Computed values

Within DFT (PBEsol), In2Al3N5 (space group R3m) (at 5 GPa) is found to have a lowest optical phonon at the zone centre (negative if imaginary) of 58.85 cm⁻¹. Within hybrid DFT (HSE06), Zn₂MgTe₃ (space group P4̄m2) is found to have a theoretical smallest direct gap of 2.453 eV. Within DFT (PBEsol), Ga₂NiZr₆ (space group P6̄2m) is found to have a density of states within about 0.2 eV of the Fermi level of 1.109 states/eV per atom. Al₄NP₃ (space group Amm2) was studied in DFT (PBEsol), where its volume equals 17 Å³ per atom.